Formula; Space group; Case; Method; Remark; Result
clean Ru(0001) single-crystal surface; -; ordered monolayer of C6H6O (R-OH → RO* + ½ H2, R = phenyl), molecules packed at 3.17 per nm², 1 to a cell; rev-vdW-DF2; a ring has leant over, and binds through its carbons; "mean count of surface attachment bonds 6 per molecule; O(molecule)–Ru(surface) bond length 2.10 Å; average C(molecule)–Ru(surface) bond distance 2.46 Å"
amorphous In-Ga-Zn-O (In:Ga:Zn = 4:1:1); -; O atom (neighbours In at 2.19 Å (which has 6 O), In at 2.20 Å (6 O), In at 2.24 Å (6 O), In at 2.36 Å (6 O), In at 2.46 Å (6 O)), melt-quench model no. 6, without defects, 1 eV smearing, energy calibration from the experimental ZnO peak position; LAK with a full core hole on r2SCAN geometries; "not checked against measurements; a learned potential made the glass"; "O K-edge absorption intensity at the top of peak 1 of 2 (as a cross section) 1.27 Mb; maximum cross-section σ_max of O K-edge absorption peak 2 of 2 1.06 Mb"
2H-MoSe2 (P63/mmc) with Mn on 4.17% of the Mo sites (6.7×10²⁰ cm⁻³); -; bulk layered crystal, periodic array of neutral dopants, at the undoped r2SCAN+rVV10 lattice, site symmetry mm2, no spin-orbit coupling; TASK on r2SCAN+rVV10 geometries; "not checked against measurements; another form is close in energy, and other methods may prefer it; the valence band edge is ill-defined"; "calculated mean energy of the second-lowest majority-spin impurity band in the gap above the valence band edge 0.73 eV; calculated second-lowest majority-spin gap impurity band minimum relative to the VBM 0.59 eV; calculated E_max of the second-lowest majority-spin gap-state band above the VB edge 0.85 eV; filled fraction of the second-lowest in-gap impurity band (majority spin) 0.0 %; Mn weight of the second-lowest majority-spin in-gap impurity band 21 %; proportion of the second-lowest in-gap impurity band localised on the neighbours of Mn (majority spin) 31 %"
antiferrodistortive TiSrO3; -; Na_Sr-Na_Sr, charge -1, spin 1/2, about C1 symmetry, nucleus: Na with 11 O at 2.60 to 2.97 Å, part of the defect, 6.19 Å from the atom with the most spin; DD-PBE0 on HSE06 geometries; "this charge is never the stable one; some of the distortion may be the host's own"; "²³Na quadrupolar coupling constant C_Q 0.43 MHz; N↑ − N↓ in the atom's Voronoi cell 0.000 electrons"
a 4-atom Pd cluster on bare RuO2(110); -; unreacted with the surface; PBEsol; "the same calculation in r2SCAN+rVV10 missed its lab check; the slab's magnetism may be an artefact"; relative energy of the upright or heaped isomer with respect to the flat-lying isomer 0.55 eV
diamond (C); -; H_i-As_C, spin magnetic moments of 1 and 0 μB in charge states +1 and 0, respectively, metastable in charge state +1; DD-r2SCAN; "the pair isn't bound at some charges; such barriers missed their lab check, and real ones can be far lower"; Marcus barrier for hole capture in charge state 0 1.43 eV
outward diffusion of H at the Mo(110) surface; -; the most weakly bound atom of an adsorbed layer of 10.7 H atoms/nm² (6 per cell), with the others left on the surface, from its most stable site up to 2.15 Å deep to that on the surface; rev-vdW-DF2; "not checked against measurements; rough, as the saddle is mainly a motion of other atoms; the saddle leads to a state with another adatom moved"; ZPE-corrected barrier minus uncorrected barrier -0.06 eV
otherwise clean InP(111)A 2×2 surface; -; "reaction H2(g) + Cl* → H* + HCl(g) (exchange with a surface group; the molecule's H atom bonds to the surface group's Cl atom, and the rest of the molecule stays on the surface) at a surface In atom, with an H-terminated P neighbour, 1.80 nm² supercell"; r2SCAN+rVV10; "not checked against measurements; that state lies past the path's highest saddle"; energy of adsorption before reaction, with negative values for bound states -0.10 eV
bare GaAs(110); -; N atom (bonded to 2 H and N) of intact adsorbed N2H4, coverage 0.74 per nm²; PBEsol ΔSCF on r2SCAN+rVV10 geometries; its lab check passed, but had no case like this; N 1s core ionization energy (relative to the vacuum level of the surface with no adsorbate, calibrated using one experimental peak) 405.35 eV
IrAl; Pm-3m; Nb on Ir's site; PBEsol on r2SCAN geometries; -; magnetic moment on the Nb atom 0 μB
α-quartz GeO2; -; point defect Mg_Ge, charge +1, spin 3/2, about C2 symmetry, nucleus: Mg with 4 O at 1.90 to 1.97 Å, part of the defect, 1.97 Å from the atom with the most spin; HSE06; "a lower, rearranged state exists; the ground state is unsure; the isotropic part lacks core polarization"; "smallest-magnitude principal value of the ²⁵Mg hyperfine tensor 4.42 MHz; ²⁵Mg HFC principal component A_ii (middle in magnitude) 4.57 MHz; magnesium-25 hyperfine interaction along the principal axis of strongest coupling 4.63 MHz"
amorphous ZrSiO4; -; one triplet O2 molecule, at one cell's bottleneck, in a ring of 2 Zr, 4 Si and 6 O atoms, centred 1.7 Å from the nearest atom of the undisturbed glass, closest contact O to O 2.41 Å; r2SCAN on r2SCAN+rVV10 geometries; "not checked against measurements; a learned potential made the glass; the search can miss sites where the gas takes an electron or reacts"; "energy barrier for permeation from the gas phase to the highest saddle point on the most favourable path through the glass 2.31 eV; bottleneck energy of the easiest diffusion path through the glass, relative to the most stable site 2.34 eV"
diamond cubic Si; -; Zn_Si-Sn_Si, total spin moment of 1 μB in the -1 charge state and 0 μB in the -2 charge state; HISS; such values missed their lab check; PL FWHM (0 K, hole capture, initial charge -2) 0.14 eV
TiSi2; Cmcm; point defect Os_Ti, chemical potentials bounded by the elemental phases or spontaneous vacancy formation, competing compounds not considered; r2SCAN; not checked against measurements; "solution energy of Os under Ti-rich conditions, relative to bulk Os 2.58 eV; solution energy of Os under Si-rich conditions, relative to bulk Os 1.17 eV"
reaction Ni(EtCp)2(g) + 1/2 Si2H6(g) → NiSi(s) + 2 cyclo[C(CHCH3)CHCHCHCH](g) + 5/2 H2(g); -; -; ωB97M-V with measured sublimation enthalpies and rev-vdW-DF2's formation energy of the solid; this method missed its lab check; enthalpy of reaction at 298 K 0.30 eV
TMS-functionalized SiO2(101) (α-cristobalite, 2.4 OTMS and 2.4 OH per nm²); -; band of the umbrella of CH3 bonded to Si (5 modes per cell) at the reacting site after the step O-H* + SiMe3(NMe2) → O-SiMe3* + HNMe2, in-plane cell area of 1.6 nm²; PBEsol; "not checked against measurements; one of several forms of this termination; the product may have lower forms; rough, from few k-points"; in-plane IR intensity per cell (x + y) 190 km/mol